| Formula | Space group | Theory | E_f [eV per atom] |
|---|---|---|---|
| Hf4Pt3Au | Pm, monoclinic | r2SCAN+rVV10 | -1.0 |